Computed values

* SrAl$_2$ZrO$_6$ (space group I$\bar{4}$2m), at 10 GPa: LDA direction-averaged hole mass m$_h$ (harmonic mean) 0.957 m0
* cubic CsO$_4$Cl, +1% uniaxial strain along [110], other dimensions held: HSE06@PBE calculated E$_{gap}$ 7.18 eV